| Formula | Case | Method | Remark | Electric quadrupole interaction constant C_Q(⁶⁷Zn) [MHz] | EFG tensor asymmetry |
|---|---|---|---|---|---|
| amorphous mixed oxide of indium, gallium and zinc in the atomic proportions 5:1:6 | Zn atom (with a share of the trapped electrons; neighbours O at 1.97, 2.01 and 2.03 Å; nearest metal In at 2.56 Å; 4.76 Å from the defect) at interstitial H (charge -1; as a hydroxyl; nearest metals In at 2.2 Å, Zn at 2.4 Å, Zn at 2.5 Å, In at 2.5 Å and In at 2.9 Å) | HSE06 on r2SCAN geometries | such values missed their lab check; a learned potential made the glass; metals trap two of the electrons, and in HSE06 such forms are almost never as stable as charge +1; includes a lasting rearrangement of the glass | 16.9 | 0.73 |